DFT results

## BaSrNI [No. 164]
GGA-PBEsol results
mean atomic volume: 28.3 Å³/atom